Calculated properties

Task: estimate the r²SCAN result for FeB2 (Pnma, orthorhombic).
Answer: gap slope with pressure -0.1 meV/GPa, theoretical gap slope with log volume 0.02 eV, theoretical least direct gap slope with log volume -0.59 eV and hydrostatic bulk modulus 325 GPa

Q: What does HSE06 give for C20H22N8Pd (P-1, triclinic)?
A: The theoretical band gap is 3.15 eV.

Task: estimate the r²SCAN result for Rh4Sn3Si (Pm).
Answer: field gradient Vzz (Si) 2.30 ×10²¹ V/m² and field gradient's asymmetry (Si) 0.60

Q: What does r²SCAN give for FeTi3S6 (P-31c, trigonal)?
A: The states at the Fermi level per eV per atom of its element (Fe 3d) is 0.21, the states at the Fermi level per eV per atom of its element (Ti 3d) is 0.26 and the states at the Fermi level per eV per atom of its element (S 3p) is 0.026.

Q: What does r²SCAN+U give for CoAlW2O8 (P-1, triclinic)?
A: The bulk over shear modulus is 2.38, the longitudinal sound speed is 6.25 km/s, the transverse sound speed is 3.25 km/s, the mean sound speed is 3.63 km/s, the Debye temperature is 494 K and the minimum lattice thermal conductivity is 1.5 W/(m K).

Task: estimate the r²SCAN result for Ba6RhPdIn (P312, trigonal).
Answer: reflectance (450 nm) 36 %, reflectance (550 nm) 42 %, reflectance (633 nm) 49 % and reflectance (650 nm) 50 %

Q: What does r²SCAN give for GdTbAg2S4 (Cmm2, orthorhombic) (remark: 4f levels left out)?
A: The energy above hull is 0.0 meV/atom, the density is 6.16 g/cm³ and the net moment without the 4f moments of Tb is 0.00 μB per formula unit.

Task: estimate the r²SCAN+rVV10 result for Tl3BeCl5 (I4/mcm, tetragonal).
Answer: hole mass (in the ab plane) 1.4 m_e and hole mass (along c) 8.0 m_e

Q: What does r²SCAN give for Y4TlIn3 (P4/mmm)?
A: The formation energy is -0.57 eV/atom.

Task: estimate the HSE06 result for CoScO3 perovskite.
Answer: theoretical least direct gap 3.40 eV and theoretical band gap with spin-orbit coupling 3.36 eV

Task: estimate the r²SCAN result for Mn3B4 (Immm, orthorhombic).
Answer: magnetisation 1.44 T and spin polarisation at Fermi level 14 %

Q: What does r²SCAN give for MgIn3Ga (P-1)?
A: The unscreened plasma energy of free electrons is 6.92 eV, the least unscreened plasma energy over polarisations is 5.93 eV, the lowest plasmon is 11.70 eV, the plasmonic quality −ε1/ε2 at 633 nm is 1.6, the sunlight absorbed by an opaque piece is 14 % and the daylight through a 10 nm film is 12 %.